Calculated properties

formula & space group & case & theory & remark & result \\
\hline
InAl5N6 & R3 & - & PBEsol+D3 & - & calculated direct gap E_g,dir 3.094 eV \\
MgY2ScAs & P4/mmm & - & BLYP & - & lowest optical phonon frequency at Γ (imaginary shown as negative) 37.38 1/cm \\
ordered In0.8Al0.2As & I-4m2 & - & B3LYP & - & calculated E_g 0.94 eV \\
SmAg2In & I4/mmm & - & LDA+U & - & magnetic moment per atom 0.00 μB/atom \\
In5AlP2As4 & R3 & - & DFT-PBEsol & - & bulk modulus B_0 62 GPa \\
CaMg7Se8 & F-43m & - & DFT-r2SCAN & - & Tr(κ_L)/3 at 300 K 7.643 W/m-K; isotopically pure lattice thermal conductivity κ_pure at 300 K, averaged over x, y and z 8.003 W/m-K \\
LiRuF6 & R-3 & - & MS2 & doubtful: it includes the strain energy of another functional's geometry & E_f -2.04 eV per atom \\
GaAl3BAs5 & R3m & (0001)-plane biaxial strain: +0.75% & DFT-r2SCAN & - & energy difference ΔE with respect to the unstrained lattice 1.279 meV per atom; average of the two in-plane principal stresses (tension taken as positive) 1.277 GPa \\
CaPdSi & P4/nmm & - & DFT-r2SCAN & - & E_f -0.72 eV per atom \\
ordered BCl0.5Br2.5 & Pm & - & rVV10 & - & m_e* 1.67 mₑ \\
Ca4La4IrRu & I4/mmm & - & DFT-HSE06 & - & bulk modulus B_0 37 GPa \\
Pd2In3 & P-3m1 & +1.2% uniaxial strain along [0001] & DFT-HSE06 & - & calculated E_g 0.00 eV \\